First-principles data

Calculations on a Zn atom (bonded to 5 O; 3.16 Å from the defect) at an O vacancy holding one H (charge -1; as H on metal; the missing O was bonded to 1 Ga and 3 Zn; nearest metals Zn at 1.3 Å, Ga at 1.7 Å, Zn at 2.0 Å, Zn at 2.1 Å and Zn at 3.2 Å) in amorphous gallium zinc oxide with an atomic Ga:Zn ratio of 1:2 with HSE06 on r²SCAN geometries (remark: such values missed their lab check; a learned potential made the glass; it may ionize in a larger cell; metals trap two of the electrons, and in HSE06 such forms are almost never as stable as charge +1) yield a quadrupole coupling C_Q of ⁶⁷Zn of -23.3 MHz.
Calculations on a Zn atom (bonded to 4 O; 2.88 Å from the defect) at an O vacancy (charge +2; the missing O was bonded to 2 In and 2 Zn; nearest metals Zn at 1.7 Å, In at 2.2 Å, In at 2.3 Å, Zn at 2.9 Å and Zn at 3.2 Å) in amorphous indium zinc oxide with an atomic In:Zn ratio of 1:2 with LAK on r²SCAN geometries (remark: such values missed their lab check; a learned potential made the glass) yield a quadrupole coupling C_Q of ⁶⁷Zn of 25.7 MHz.
With LAK on r²SCAN geometries, we obtain for a Zn atom (bonded to 4 O at 1.89 to 2.24 Å) in a-InGaZnO (In:Ga:Zn = 1:2:1) (non-defective cell, melt-quench realization 8) (remark: such values missed their lab check; a learned potential made the glass) a quadrupole coupling C_Q of ⁶⁷Zn of 31.1 MHz.
With HSE06 on r²SCAN geometries, we obtain for a Zn atom (bonded to 4 O; 3.31 Å from the defect) at interstitial H (charge +1; as a hydroxyl; nearest metals Ga at 2.4 Å, Ga at 2.5 Å, Ga at 2.9 Å, Ga at 3.1 Å and Zn at 3.3 Å) in amorphous gallium zinc oxide with an atomic Ga:Zn ratio of 5:1 (remark: such values missed their lab check; a learned potential made the glass) a quadrupole coupling C_Q of ⁶⁷Zn of -26.2 MHz.
Calculations on a Zn atom (bonded to 4 O; 3.10 Å from the defect) at interstitial H (charge +1; as a hydroxyl; nearest metals In at 2.6 Å, In at 2.6 Å, In at 2.8 Å, Zn at 2.9 Å and Zn at 3.1 Å) in amorphous indium zinc oxide with an atomic In:Zn ratio of 1:1 with LAK on r²SCAN geometries (remark: such values missed their lab check; a learned potential made the glass) yield a quadrupole coupling C_Q of ⁶⁷Zn of -28.2 MHz.
With LAK on r²SCAN geometries, we obtain for a Zn atom (bonded to 4 O at 1.90 to 2.11 Å) in amorphous indium zinc oxide with an atomic In:Zn ratio of 1:5 (non-defective cell, melt-quench realization 5) (remark: such values missed their lab check; a learned potential made the glass) a quadrupole coupling C_Q of ⁶⁷Zn of 20.9 MHz.
Calculations on a Zn atom (neighbours O at 1.90, 1.97 and 1.98 Å; H at 1.72 Å; nearest metal Ga at 3.01 Å; 1.72 Å from the defect) at an O vacancy holding two H (charge 0; as two H on metals; the missing O was bonded to 1 In, 1 Ga and 1 Zn; nearest metals Ga at 1.7 Å, Zn at 2.0 Å, In at 2.6 Å, Zn at 3.0 Å and In at 3.6 Å) in low-density a-InGaZnO4 (ρ = 5.24 g/cm³) with r²SCAN (remark: such values missed their lab check; a learned potential made the glass; includes a lasting rearrangement of the glass) yield a quadrupole coupling C_Q of ⁶⁷Zn of -15.3 MHz and a field-gradient asymmetry η of 0.45.
Calculations on a Zn atom (bonded to 3 O and 1 H; to 4 O without the defect; 1.54 Å from the defect) at an O vacancy holding one H (charge -1; as H on metal; the missing O was bonded to 1 Ga and 2 Zn; nearest metals Ga at 1.5 Å, Zn at 1.5 Å, Zn at 1.9 Å, Zn at 3.1 Å and Zn at 3.2 Å) in amorphous gallium zinc oxide with an atomic Ga:Zn ratio of 1:5 with r²SCAN (remark: such values missed their lab check; a learned potential made the glass; it may ionize in a larger cell; metals trap two of the electrons, and in HSE06 such forms are almost never as stable as charge +1) yield a quadrupole coupling C_Q of ⁶⁷Zn of 17.1 MHz and a field-gradient asymmetry η of 0.52.
Calculations on a Zn atom (bonded to 4 O; 3.11 Å from the defect) at an O vacancy holding one H (charge +1; as H on metal; the missing O was bonded to 2 In and 1 Ga; nearest metals Ga at 1.8 Å, In at 2.5 Å, In at 2.5 Å, Zn at 3.2 Å and In at 3.6 Å) in amorphous In-Ga-Zn oxide (In:Ga:Zn = 5:1:6) with HSE06 on r²SCAN geometries (remark: such values missed their lab check; a learned potential made the glass) yield a quadrupole coupling C_Q of ⁶⁷Zn of 27.2 MHz.
With LAK on r²SCAN geometries, we obtain for a Zn atom (bonded to 5 O at 1.97 to 2.14 Å) in amorphous In-Ga-Zn oxide (In:Ga:Zn = 1:3:6) (defect-free, quenched sample 5) (remark: such values missed their lab check; a learned potential made the glass) a quadrupole coupling C_Q of ⁶⁷Zn of 6.2 MHz.
With LAK on r²SCAN geometries, we obtain for a Zn atom (bonded to 4 O; 3.32 Å from the defect) at an O vacancy (charge 0; the missing O was bonded to 2 Ga and 1 Zn; nearest metals Ga at 1.2 Å, Ga at 1.7 Å, Zn at 2.7 Å, Ga at 3.1 Å and Zn at 3.3 Å) in amorphous Ga-Zn oxide (Ga:Zn = 1:1) (remark: such values missed their lab check; a learned potential made the glass) a quadrupole coupling C_Q of ⁶⁷Zn of 36.5 MHz.
With LAK on r²SCAN geometries, we obtain for a Zn atom (bonded to 4 O; 3.07 Å from the defect) at an O vacancy with one H 2.2 Å away (charge -1; as H on metal; the missing O was bonded to 2 Ga and 1 Zn; the metals nearest to the vacant site are Ga at 1.6 Å, Zn at 1.7 Å, Ga at 2.7 Å, Zn at 3.1 Å and Zn at 3.2 Å) in a-InGaZnO (In:Ga:Zn = 1:1:2) (remark: such values missed their lab check; a learned potential made the glass; metals trap two of the electrons, and in HSE06 such forms are almost never as stable as charge +1; includes a lasting rearrangement of the glass) a quadrupole coupling C_Q of ⁶⁷Zn of -21.2 MHz.